Relaxed structures from a DFT study of these cases:
- a Ge dangling bond (backed by two Si and one Ge) with added OH near the interface of SiO2 on relaxed Si0.5Ge0.5(001)
- a Ge dangling bond (backed by two Si and one Ge) near the interface of SiO2 on relaxed Si0.5Ge0.5(001)

They can include metastable forms and reference structures, such as a clean host or a free molecule. Learned potentials proposed many of the starting structures, and made any amorphous part.

A periodic cell (Ge47H4O73Si89, charge -1, net moment 1 μB), relaxed in r2SCAN:
213
Lattice="11.1006 0 0 0 11.1006 0 0.0499 0.6202 30.3851" pbc="T T T"
O 10.465 5.513 0.161
O 11.001 0.331 0.354
O 5.456 9.191 0.449
O 3.324 10.686 0.407
Ge 6.555 1.061 0.479
Ge 1.676 7.325 0.661
Si 1.001 1.454 0.805
Si 4.744 4.777 0.756
Si 6.644 6.306 0.792
Si 9.536 4.425 0.936
Si 9.92 10.304 0.864
Si 2.719 0.25 1.814
Si 5.901 8.311 1.766
Ge 5.75 2.927 1.902
Si 2.895 5.722 1.941
Si 8.214 0.236 2.04
Ge 0.063 8.581 2.011
Ge 11.008 3.015 2.122
Si 8.218 5.629 2.364
Ge 4.188 1.576 3.221
Si 1.484 4.354 3.342
Ge 4.266 7.192 3.272
Si 7.04 9.769 3.32
Ge 9.72 7.16 3.418
Si 1.523 9.907 3.353
Ge 9.63 1.549 3.483
Si 6.926 4.186 3.598
Ge 5.553 11.18 4.634
Si 2.825 2.941 4.698
Ge 0.057 5.701 4.744
Si 2.874 8.54 4.724
Ge 0.055 0.137 4.753
Ge 5.535 5.7 4.793
Si 8.369 8.524 4.816
Si 8.351 2.925 4.931
Ge 1.469 1.56 6.13
Si 4.126 4.317 6.145
Ge 1.482 7.122 6.112
Si 4.187 9.892 6.131
Ge 6.951 1.456 6.154
Si 9.751 4.342 6.181
Ge 7.002 7.091 6.165
Si 9.742 9.882 6.165
Ge 5.567 2.946 7.512
Ge 0.062 2.968 7.535
Si 2.78 5.68 7.525
Si 8.363 5.685 7.546
Ge 0.058 8.517 7.533
Ge 5.589 8.538 7.526
Si 2.818 11.235 7.52
Si 8.355 11.208 7.545
Ge 4.157 1.549 8.923
Ge 9.724 1.544 8.903
Si 1.44 4.332 8.932
Si 6.998 4.305 8.907
Ge 4.161 7.102 8.888
Ge 9.715 7.104 8.921
Si 1.464 9.881 8.925
Si 6.993 9.876 8.932
Si 2.808 2.976 10.299
Si 8.37 2.953 10.289
Ge 5.57 5.68 10.275
Ge 11.108 5.667 10.309
Si 2.814 8.501 10.301
Si 8.335 8.513 10.296
Ge 0.042 11.24 10.311
Ge 5.593 11.251 10.315
Ge 1.458 1.586 11.709
Ge 7.018 1.577 11.71
Si 4.159 4.336 11.679
Si 9.702 4.301 11.701
Ge 1.443 7.068 11.679
Ge 6.97 7.098 11.682
Si 4.18 9.872 11.674
Si 9.694 9.871 11.656
Si 8.317 5.665 13.047
Ge 11.077 8.474 13.002
Si 2.849 11.253 13.043
Ge 0.036 2.995 13.125
Ge 5.608 3.043 13.071
Si 2.776 5.638 13.09
Ge 5.547 8.5 13.092
Si 8.377 11.236 13.071
Si 1.391 9.877 14.283
Ge 4.26 1.576 14.432
Ge 9.712 7.002 14.424
Si 7.031 9.84 14.423
Ge 9.708 1.571 14.485
Si 6.937 4.442 14.524
Ge 4.07 7.088 14.469
Si 1.453 4.314 14.577
Si 2.623 8.513 15.739
Si 8.319 3.026 15.814
Si 8.388 8.462 15.779
Ge 0.077 11.208 15.785
Ge 5.712 11.232 15.819
Si 2.82 2.857 15.901
Ge 0.055 5.74 15.978
Ge 5.5 5.834 15.96
Ge 3.746 10.249 16.871
Si 2.005 0.836 16.979
Si 10.187 9.407 16.978
Si 0.834 7.756 17.109
Si 7.121 1.556 17.159
Si 4.199 4.265 17.246
Si 6.933 7.32 17.248
Ge 9.808 4.161 17.333
H 10.79 3.094 17.837
O 8.335 0.922 18.103
O 7.606 6.205 18.218
O 6.346 8.469 18.284
H 3.928 9.876 18.335
Si 5.48 2.642 18.398
O 3.232 5.062 18.363
O 9.793 9.852 18.524
O 1.82 0.722 18.643
O 4.311 1.572 18.836
O 1.062 7.658 18.762
Si 8.783 5.48 19.048
Si 8.885 10.995 19.221
O 0.829 5.189 19.534
Si 2.868 1.547 19.564
O 2.173 2.989 19.623
Si 2.31 4.57 19.605
O 9.809 6.639 19.565
O 6.19 3.119 19.778
Si 0.303 6.696 19.821
Si 6.518 9.074 19.776
O 7.567 10.296 19.864
O 9.796 0.671 20.334
O 5.077 9.602 20.332
O 8.092 4.815 20.364
Si 6.651 4.238 20.829
O 7.015 7.914 20.811
O 5.499 5.375 20.857
O 2.918 4.984 21.035
O 3.145 1.022 21.052
O 3.824 7.406 21.072
O 0.604 7.138 21.34
Si 4.136 5.889 21.543
Si 4.282 8.88 21.555
Si 10.382 11.402 21.808
O 3.001 9.721 22.038
O 9.891 9.888 22.04
O 0.889 11.401 22.019
O 6.805 3.504 22.244
Si 2.484 11.251 22.23
Si 6.801 7.882 22.42
O 5.391 8.645 22.738
O 9.756 1.281 22.92
Si 0.477 6.878 22.927
O 6.816 6.372 22.977
O 4.168 5.768 23.154
O 7.985 8.596 23.192
O 10.923 5.443 23.271
Si 9.488 9.079 23.366
O 1.917 6.993 23.626
O 10.602 7.959 23.605
O 3.007 0.648 23.675
Si 6.457 3.059 23.749
O 5.041 2.302 23.824
O 7.554 1.977 24.213
Si 9.163 1.964 24.257
O 9.7 3.461 24.296
Si 3.166 6.266 24.332
Si 7.101 5.892 24.506
Si 10.044 4.992 24.557
Si 4.002 1.425 24.695
O 6.491 4.398 24.672
O 8.695 5.863 24.703
O 9.395 9.99 24.661
O 2.735 4.986 25.196
O 3.879 7.346 25.281
O 6.464 6.97 25.528
O 9.598 1.235 25.631
O 3.113 2.441 25.565
O 4.772 11.54 25.735
O 10.878 5.166 25.92
O 0.511 10.675 25.893
Si 9.996 10.795 25.886
Si 3.16 3.878 26.287
Si 5.137 7.548 26.278
O 5.201 9.123 26.627
O 4.59 4.191 26.956
O 2.826 10.362 26.989
Si 4.451 10.519 26.964
Si 1.358 10.956 27.243
O 9.431 10.171 27.26
O 2.126 3.864 27.496
Si 10.617 5.097 27.515
O 1.26 1.414 27.589
O 4.953 6.697 27.632
O 9.119 5.622 27.837
O 10.782 3.564 28.059
Si 5.162 5.16 28.123
O 6.721 4.756 28.236
O 0.609 6.069 28.226
Si 1.136 2.867 28.269
O 0.665 10.142 28.467
O 4.844 11.04 28.462
Si 10.192 9.682 28.608
O 10.258 8.097 28.818
H 2.773 9.151 28.842
Si 7.983 5.433 28.979
O 3.538 9.02 29.41
Si 0.215 7.038 29.479
O 4.435 5.008 29.555
O 7.444 6.821 29.667
O 1.576 2.782 29.808
O 9.391 10.333 29.833
H 7.623 2.317 29.873
Si 4.344 10.377 29.892
O 8.599 4.469 30.134

A periodic cell (Ge47H4O73Si89), relaxed in r2SCAN:
213
Lattice="11.1006 0 0 0 11.1006 0 0.0499 0.6202 30.3851" pbc="T T T"
O 10.551 5.583 0.203
O 11.027 0.342 0.327
Ge 6.592 1.022 0.443
O 5.113 8.992 0.52
O 3.34 10.921 0.474
Ge 1.666 7.267 0.581
Si 4.813 4.758 0.733
Si 0.977 1.507 0.803
Si 6.687 6.322 0.764
Si 9.568 4.483 0.933
Si 9.95 10.32 0.855
Si 5.879 8.277 1.792
Si 2.694 0.389 1.908
Ge 5.801 2.905 1.883
Si 3.003 5.744 1.928
Si 8.25 0.25 2.031
Ge 0.138 8.636 1.998
Ge 11.001 3.061 2.118
Si 8.246 5.673 2.352
Ge 4.226 1.644 3.265
Si 1.5 4.403 3.312
Ge 4.317 7.185 3.331
Si 7.045 9.792 3.285
Ge 9.779 7.187 3.394
Si 1.575 9.943 3.378
Ge 9.656 1.565 3.482
Si 6.971 4.193 3.573
Ge 5.581 0.102 4.637
Si 2.855 3.008 4.703
Ge 0.091 5.732 4.745
Si 2.913 8.559 4.744
Ge 0.079 0.158 4.761
Ge 5.581 5.679 4.812
Si 8.4 8.556 4.777
Si 8.382 2.941 4.929
Ge 1.499 1.595 6.118
Ge 1.51 7.144 6.122
Ge 7.05 7.108 6.144
Si 4.225 9.914 6.139
Ge 6.98 1.476 6.156
Si 4.154 4.34 6.172
Si 9.782 4.359 6.175
Si 9.76 9.901 6.16
Si 2.845 0.162 7.513
Ge 0.089 2.987 7.535
Ge 5.591 2.954 7.522
Si 2.808 5.707 7.539
Si 8.395 5.702 7.541
Ge 0.075 8.536 7.532
Ge 5.631 8.548 7.518
Si 8.38 11.226 7.546
Ge 4.182 1.56 8.932
Ge 9.751 1.559 8.902
Si 1.466 4.348 8.935
Si 7.025 4.321 8.903
Ge 4.196 7.122 8.89
Ge 9.742 7.117 8.923
Si 1.486 9.903 8.915
Si 7.024 9.889 8.932
Si 2.83 2.987 10.302
Si 8.393 2.965 10.285
Ge 0.031 5.677 10.311
Ge 5.596 5.691 10.275
Si 2.839 8.52 10.292
Si 8.36 8.523 10.297
Ge 0.066 11.254 10.311
Ge 5.617 11.257 10.317
Ge 1.479 1.597 11.71
Ge 7.042 1.586 11.707
Si 4.182 4.345 11.679
Si 9.722 4.309 11.7
Ge 1.469 7.081 11.673
Ge 6.994 7.106 11.682
Si 4.202 9.881 11.674
Si 9.72 9.88 11.656
Si 8.336 5.668 13.047
Ge 11.1 8.48 13.001
Si 2.869 11.26 13.042
Ge 0.053 3.001 13.125
Ge 5.628 3.048 13.069
Si 2.795 5.646 13.088
Ge 5.564 8.503 13.088
Si 8.399 11.242 13.07
Si 1.412 9.883 14.282
Ge 4.279 1.579 14.429
Ge 9.735 7.002 14.419
Si 7.051 9.839 14.417
Ge 9.726 1.577 14.488
Si 6.956 4.444 14.526
Ge 4.089 7.091 14.468
Si 1.47 4.318 14.575
Si 2.641 8.517 15.737
Si 8.334 3.027 15.819
Si 8.403 8.456 15.773
Ge 0.095 11.21 15.784
Ge 5.728 11.228 15.809
Si 2.833 2.853 15.897
Ge 0.069 5.738 15.98
Ge 5.511 5.829 15.959
Ge 3.766 10.249 16.87
Si 2.022 0.832 16.984
Si 10.201 9.404 16.967
Si 0.849 7.757 17.103
Si 7.128 1.55 17.153
Si 4.203 4.261 17.243
Si 6.948 7.309 17.244
Ge 9.82 4.161 17.343
H 10.806 3.093 17.838
O 8.337 0.912 18.102
O 7.611 6.19 18.217
O 6.363 8.463 18.274
H 3.957 9.879 18.332
Si 5.487 2.639 18.39
O 3.225 5.05 18.356
O 9.803 9.843 18.512
O 1.839 0.71 18.647
O 1.07 7.662 18.755
O 4.318 1.583 18.863
Si 8.789 5.48 19.059
Si 8.894 10.982 19.213
O 0.826 5.198 19.538
Si 2.869 1.548 19.577
O 2.154 2.982 19.62
Si 2.3 4.562 19.599
O 9.81 6.649 19.561
O 6.234 3.124 19.745
Si 0.305 6.708 19.816
Si 6.533 9.06 19.77
O 7.583 10.279 19.864
O 9.814 0.651 20.326
O 5.092 9.586 20.326
O 8.101 4.825 20.386
Si 6.654 4.236 20.817
O 5.496 5.366 20.829
O 7.024 7.891 20.801
O 2.916 4.968 21.028
O 3.137 1.03 21.073
O 3.824 7.392 21.064
O 0.599 7.167 21.334
Si 4.136 5.873 21.524
Si 4.294 8.862 21.544
Si 10.391 11.376 21.798
O 3.017 9.706 22.029
O 9.868 9.874 22.044
O 0.894 11.356 22.028
O 6.751 3.485 22.23
Si 2.49 11.228 22.235
Si 6.804 7.845 22.406
O 5.4 8.618 22.73
O 9.776 1.263 22.909
Si 0.473 6.893 22.916
O 6.799 6.335 22.967
O 4.17 5.743 23.138
O 10.898 5.46 23.235
O 7.996 8.528 23.192
Si 9.477 9.065 23.371
O 1.914 6.967 23.617
O 10.627 7.982 23.631
O 3.009 0.594 23.699
Si 6.439 3.027 23.735
O 5.036 2.252 23.866
O 7.543 1.94 24.163
Si 9.149 1.958 24.216
O 9.666 3.461 24.234
Si 3.162 6.232 24.308
Si 10.027 4.983 24.511
Si 7.092 5.857 24.492
Si 3.988 1.379 24.725
O 6.495 4.359 24.669
O 8.686 5.856 24.699
O 9.326 9.982 24.665
O 2.739 4.951 25.178
O 3.867 7.305 25.275
O 6.453 6.92 25.534
O 9.562 1.255 25.615
O 3.092 2.407 25.573
O 4.722 11.509 25.822
O 10.876 5.113 25.876
O 0.445 10.682 25.866
Si 9.931 10.812 25.866
Si 3.159 3.852 26.273
Si 5.124 7.496 26.266
O 5.176 9.069 26.632
O 2.741 10.24 26.908
O 4.591 4.159 26.953
Si 4.354 10.416 26.967
Si 1.325 10.93 27.187
O 9.393 10.21 27.266
O 2.125 3.849 27.485
Si 10.604 5.037 27.46
O 1.303 1.373 27.601
O 4.935 6.67 27.641
O 9.117 5.592 27.794
O 10.78 3.513 28.023
Si 5.158 5.129 28.117
O 0.585 6.02 28.185
Si 1.146 2.842 28.253
O 6.721 4.743 28.256
O 0.647 10.121 28.445
O 4.598 10.797 28.544
Si 10.156 9.678 28.585
O 10.234 8.084 28.746
Si 7.996 5.437 28.953
H 2.106 9.534 29.25
Si 0.191 7.025 29.387
O 4.436 4.984 29.555
O 7.482 6.839 29.635
O 1.576 2.795 29.798
O 2.842 9.206 29.819
O 9.405 10.302 29.849
H 7.653 2.332 29.862
Si 4.093 10.376 30.031
O 8.665 4.515 30.114

A periodic cell (Ge47H4O73Si89), relaxed in r2SCAN:
213
Lattice="11.1006 0 0 0 11.1006 0 0.0499 0.6202 30.3851" pbc="T T T"
O 10.555 5.595 0.19
O 10.982 0.371 0.304
Ge 6.565 1.066 0.439
O 5.414 9.16 0.484
O 3.212 10.59 0.515
Ge 1.66 7.27 0.55
Si 0.99 1.477 0.789
Si 4.794 4.775 0.752
Si 6.69 6.321 0.776
Si 9.918 10.339 0.835
Si 9.586 4.481 0.922
Si 5.941 8.305 1.797
Si 2.674 0.293 1.887
Ge 5.792 2.928 1.893
Si 2.967 5.749 1.929
Si 8.224 0.262 2.026
Ge 0.138 8.669 1.974
Ge 11.024 3.048 2.104
Si 8.261 5.66 2.351
Ge 4.217 1.603 3.22
Si 1.501 4.391 3.318
Ge 4.297 7.225 3.29
Si 7.07 9.795 3.316
Ge 9.794 7.187 3.377
Si 1.54 9.945 3.409
Ge 9.641 1.579 3.467
Si 6.961 4.21 3.581
Ge 5.577 0.098 4.635
Si 2.857 2.98 4.682
Ge 0.092 5.727 4.741
Si 2.901 8.561 4.747
Ge 0.049 0.171 4.769
Ge 5.565 5.71 4.79
Si 8.425 8.552 4.786
Si 8.373 2.949 4.927
Ge 1.493 1.595 6.115
Si 4.152 4.338 6.146
Ge 1.506 7.139 6.122
Ge 7.047 7.113 6.138
Si 4.218 9.916 6.139
Ge 6.974 1.478 6.151
Si 9.776 4.363 6.173
Si 9.76 9.902 6.175
Si 2.838 0.163 7.512
Ge 0.085 2.99 7.532
Ge 5.588 2.961 7.512
Si 2.806 5.696 7.529
Si 8.388 5.703 7.538
Ge 0.078 8.535 7.537
Ge 5.628 8.551 7.515
Si 8.37 11.227 7.548
Ge 4.177 1.567 8.924
Ge 9.747 1.559 8.899
Si 1.462 4.348 8.933
Si 7.021 4.321 8.901
Ge 4.193 7.116 8.881
Ge 9.735 7.118 8.921
Si 1.486 9.903 8.919
Si 7.015 9.891 8.935
Si 2.824 2.988 10.301
Si 8.389 2.965 10.283
Ge 0.025 5.678 10.308
Ge 5.591 5.69 10.273
Si 2.838 8.516 10.289
Si 8.354 8.525 10.297
Ge 0.061 11.253 10.31
Ge 5.609 11.261 10.314
Ge 1.474 1.596 11.709
Ge 7.037 1.587 11.706
Si 4.178 4.346 11.678
Si 9.718 4.309 11.698
Ge 1.464 7.08 11.671
Ge 6.988 7.106 11.681
Si 4.197 9.881 11.672
Si 9.714 9.88 11.655
Si 8.331 5.668 13.045
Ge 11.095 8.48 13.001
Si 2.862 11.259 13.04
Ge 0.047 3.001 13.124
Ge 5.623 3.048 13.069
Si 2.79 5.646 13.087
Ge 5.56 8.504 13.088
Si 8.393 11.241 13.07
Si 1.407 9.883 14.282
Ge 4.273 1.578 14.427
Ge 9.728 7.002 14.42
Si 7.045 9.839 14.418
Ge 9.72 1.577 14.487
Si 6.951 4.444 14.526
Ge 4.084 7.092 14.467
Si 1.465 4.318 14.574
Si 2.636 8.517 15.737
Si 8.329 3.027 15.82
Si 8.395 8.455 15.776
Ge 0.089 11.21 15.783
Ge 5.721 11.229 15.809
Si 2.828 2.853 15.895
Ge 0.065 5.737 15.98
Ge 5.506 5.83 15.959
Ge 3.761 10.25 16.872
Si 2.017 0.833 16.983
Si 10.195 9.403 16.965
Si 0.844 7.757 17.102
Si 7.121 1.55 17.154
Si 4.198 4.261 17.243
Ge 9.818 4.157 17.342
Si 6.942 7.305 17.252
H 10.806 3.09 17.835
O 8.329 0.909 18.098
O 7.607 6.18 18.217
O 6.36 8.45 18.293
H 3.955 9.879 18.334
Si 5.48 2.639 18.393
O 3.222 5.054 18.355
O 9.797 9.841 18.51
O 1.832 0.713 18.646
O 1.064 7.664 18.755
O 4.311 1.583 18.865
Si 8.787 5.474 19.06
Si 8.887 10.98 19.211
O 0.825 5.202 19.542
Si 2.861 1.549 19.577
O 2.15 2.985 19.618
Si 2.299 4.566 19.599
O 9.805 6.648 19.559
O 6.224 3.126 19.75
Si 0.299 6.71 19.817
Si 6.531 9.056 19.785
O 7.579 10.278 19.865
O 9.808 0.651 20.32
O 5.091 9.585 20.338
O 8.1 4.821 20.388
Si 6.655 4.23 20.825
O 7.024 7.898 20.829
O 5.5 5.365 20.853
O 2.918 4.969 21.028
O 3.122 1.031 21.073
O 3.826 7.393 21.075
O 0.588 7.172 21.334
Si 4.134 5.873 21.535
Si 4.289 8.865 21.556
Si 10.379 11.371 21.793
O 3.013 9.71 22.038
O 9.841 9.873 22.037
O 0.881 11.34 22.022
O 6.766 3.474 22.235
Si 2.477 11.229 22.237
Si 6.796 7.855 22.434
O 5.389 8.626 22.749
O 9.772 1.263 22.902
Si 0.462 6.904 22.918
O 6.781 6.346 23
O 4.153 5.743 23.149
O 10.896 5.469 23.246
O 7.98 8.541 23.23
Si 9.467 9.078 23.379
O 1.907 6.994 23.613
O 10.612 7.989 23.63
O 2.985 0.612 23.699
Si 6.445 3.009 23.737
O 5.042 2.232 23.852
O 7.546 1.922 24.176
Si 9.154 1.953 24.216
O 9.646 3.465 24.208
Si 3.143 6.247 24.31
Si 10.018 4.979 24.512
Si 7.083 5.844 24.515
Si 3.974 1.391 24.719
O 6.494 4.342 24.673
O 8.678 5.854 24.714
O 9.347 10.011 24.66
O 2.693 4.979 25.183
O 3.859 7.308 25.285
O 9.595 1.269 25.615
O 3.106 2.447 25.559
O 6.435 6.881 25.583
O 4.686 11.518 25.825
O 10.865 5.08 25.878
O 0.452 10.665 25.919
Si 9.944 10.82 25.884
Si 3.146 3.884 26.269
Si 5.111 7.507 26.275
O 5.176 9.082 26.622
O 4.575 4.237 26.939
O 2.738 10.204 26.958
Si 4.341 10.421 26.971
O 9.351 10.217 27.263
Si 1.321 10.897 27.26
O 2.13 3.854 27.495
Si 10.601 5.021 27.465
O 1.347 1.364 27.607
O 4.887 6.734 27.692
O 9.111 5.574 27.793
O 10.795 3.505 28.044
Si 5.135 5.172 28.132
O 0.573 6.032 28.166
Si 1.164 2.827 28.256
O 6.697 4.783 28.26
O 0.583 10.151 28.495
O 4.638 10.789 28.544
Si 10.118 9.691 28.588
O 10.196 8.089 28.739
Si 7.99 5.448 28.956
H 3.602 8.208 29.229
Si 0.173 7.044 29.36
O 4.412 5.014 29.566
O 7.481 6.85 29.643
O 1.607 2.779 29.8
O 3.219 8.886 29.811
H 7.646 2.348 29.86
O 9.347 10.297 29.856
Si 4.215 10.283 30.027
O 8.663 4.522 30.113

A periodic cell (Ge47H4O73Si89, charge -2), relaxed in r2SCAN:
213
Lattice="11.1006 0 0 0 11.1006 0 0.0499 0.6202 30.3851" pbc="T T T"
O 10.394 5.501 0.168
O 3.387 10.693 0.331
O 10.995 0.313 0.377
Ge 6.587 1.081 0.482
O 5.56 9.321 0.495
Ge 1.783 7.408 0.58
Si 1.007 1.433 0.792
Si 4.699 4.784 0.772
Si 6.606 6.31 0.8
Si 9.5 4.404 0.944
Si 9.928 10.264 0.87
Si 2.753 0.21 1.743
Si 5.897 8.333 1.76
Ge 5.746 2.933 1.897
Si 2.81 5.717 1.913
Si 8.215 0.203 2.046
Ge 0.093 8.515 1.958
Ge 11.005 2.994 2.118
Si 8.19 5.623 2.373
Ge 4.188 1.549 3.193
Ge 4.235 7.165 3.234
Si 1.485 4.324 3.344
Si 7.045 9.745 3.34
Si 1.524 9.878 3.3
Ge 9.724 7.151 3.392
Ge 9.628 1.53 3.477
Si 6.91 4.178 3.608
Ge 5.55 11.164 4.628
Ge 0.066 0.111 4.726
Si 2.823 2.907 4.687
Ge 0.047 5.679 4.728
Si 2.869 8.526 4.697
Ge 5.513 5.697 4.781
Si 8.381 8.496 4.816
Si 8.348 2.91 4.925
Ge 6.949 1.441 6.148
Ge 1.471 1.53 6.12
Si 4.12 4.297 6.132
Ge 1.477 7.105 6.091
Si 4.179 9.872 6.118
Si 9.749 4.328 6.173
Ge 6.997 7.072 6.156
Si 9.751 9.867 6.154
Ge 5.566 2.934 7.504
Ge 0.066 2.95 7.521
Si 2.775 5.664 7.51
Si 8.359 5.668 7.54
Ge 0.062 8.501 7.524
Ge 5.588 8.525 7.514
Si 2.817 11.211 7.516
Si 8.358 11.192 7.534
Ge 4.156 1.535 8.914
Ge 9.725 1.532 8.894
Si 1.438 4.318 8.922
Si 6.996 4.29 8.904
Ge 4.158 7.088 8.876
Ge 9.714 7.091 8.911
Si 1.465 9.861 8.922
Si 6.992 9.863 8.923
Si 8.373 2.941 10.285
Si 2.808 2.965 10.292
Ge 5.568 5.669 10.268
Ge 11.108 5.654 10.301
Si 2.817 8.485 10.298
Si 8.335 8.502 10.288
Ge 0.043 11.227 10.304
Ge 5.594 11.24 10.308
Ge 1.459 1.574 11.703
Ge 7.019 1.566 11.705
Si 4.158 4.325 11.673
Si 9.703 4.292 11.697
Ge 1.443 7.054 11.675
Ge 6.97 7.087 11.677
Si 4.182 9.861 11.669
Si 9.694 9.86 11.65
Si 8.319 5.656 13.045
Ge 11.078 8.464 12.997
Si 2.85 11.242 13.04
Ge 0.039 2.986 13.122
Ge 5.609 3.034 13.066
Si 2.776 5.626 13.087
Ge 5.549 8.492 13.09
Si 8.378 11.226 13.067
Si 1.391 9.867 14.28
Ge 4.262 1.568 14.429
Ge 9.713 6.997 14.422
Si 7.033 9.835 14.423
Ge 9.709 1.562 14.481
Si 6.937 4.433 14.521
Ge 4.07 7.08 14.465
Si 1.455 4.306 14.575
Si 2.622 8.505 15.738
Si 8.319 3.017 15.811
Si 8.392 8.46 15.78
Ge 0.08 11.201 15.784
Ge 5.715 11.227 15.822
Si 2.824 2.851 15.901
Ge 0.057 5.735 15.976
Ge 5.502 5.829 15.957
Ge 3.746 10.242 16.868
Si 2.007 0.831 16.978
Si 10.19 9.405 16.985
Si 0.835 7.749 17.114
Si 7.126 1.552 17.166
Si 4.205 4.26 17.245
Si 6.933 7.32 17.244
Ge 9.807 4.155 17.326
H 10.788 3.089 17.836
O 8.339 0.922 18.115
O 7.608 6.205 18.213
O 6.347 8.469 18.281
H 3.924 9.869 18.333
Si 5.484 2.639 18.402
O 3.238 5.061 18.362
O 9.801 9.856 18.532
O 1.822 0.72 18.643
O 4.314 1.562 18.824
O 1.064 7.647 18.768
Si 8.782 5.474 19.04
Si 8.89 10.995 19.234
O 0.832 5.177 19.527
Si 2.876 1.54 19.562
O 2.188 2.986 19.622
Si 2.318 4.567 19.604
O 9.812 6.628 19.559
O 6.178 3.112 19.792
Si 0.305 6.681 19.824
Si 6.516 9.071 19.776
O 7.571 10.289 19.867
O 9.795 0.675 20.349
O 5.076 9.602 20.327
O 8.089 4.807 20.351
Si 6.653 4.235 20.837
O 7.006 7.906 20.806
O 5.5 5.371 20.864
O 3.162 1.016 21.046
O 2.921 4.987 21.033
O 3.828 7.407 21.068
O 0.602 7.109 21.345
Si 4.138 5.892 21.55
Si 4.279 8.882 21.554
Si 10.393 11.417 21.826
O 2.996 9.723 22.03
O 0.902 11.43 22.018
O 9.923 9.895 22.05
O 6.834 3.511 22.25
Si 2.496 11.26 22.235
Si 6.801 7.886 22.419
O 5.39 8.65 22.733
O 9.764 1.294 22.935
Si 0.477 6.859 22.937
O 6.822 6.381 22.98
O 4.167 5.776 23.157
O 7.988 8.621 23.163
O 10.93 5.425 23.294
Si 9.495 9.079 23.367
O 1.919 6.993 23.626
O 10.589 7.939 23.594
O 3.032 0.653 23.67
O 5.051 2.313 23.797
Si 6.468 3.067 23.755
O 7.571 1.997 24.23
Si 9.18 1.961 24.292
Si 3.166 6.268 24.344
O 9.737 3.451 24.363
Si 7.097 5.901 24.516
Si 10.053 4.995 24.594
Si 4.036 1.424 24.696
O 6.481 4.408 24.672
O 8.692 5.853 24.7
O 9.405 9.975 24.666
O 2.729 4.98 25.189
O 3.88 7.349 25.286
O 6.461 6.986 25.524
O 9.605 1.202 25.647
O 3.141 2.44 25.561
O 4.852 11.554 25.698
O 0.528 10.638 25.899
Si 10.017 10.762 25.904
O 10.876 5.223 25.952
Si 3.153 3.875 26.289
Si 5.137 7.579 26.286
O 5.223 9.156 26.585
O 2.877 10.524 26.935
O 4.573 4.212 26.962
Si 4.501 10.566 26.969
O 9.442 10.125 27.263
Si 1.379 10.96 27.252
O 2.102 3.852 27.479
O 1.18 1.424 27.56
Si 10.61 5.13 27.553
O 4.962 6.715 27.631
O 9.101 5.64 27.853
O 10.751 3.58 28.054
Si 5.153 5.179 28.128
O 6.709 4.761 28.231
Si 1.097 2.866 28.253
O 0.608 6.059 28.289
O 5.009 11.18 28.403
O 0.676 10.156 28.468
Si 10.22 9.666 28.619
O 10.285 8.089 28.856
Si 7.965 5.435 28.99
O 3.863 9.163 29.091
O 4.426 5.024 29.558
Si 0.236 7.035 29.563
O 7.412 6.815 29.681
H 3.195 8.687 29.652
O 1.547 2.772 29.789
O 9.396 10.334 29.824
Si 4.504 10.463 29.82
H 7.684 2.306 29.89
O 8.556 4.453 30.143
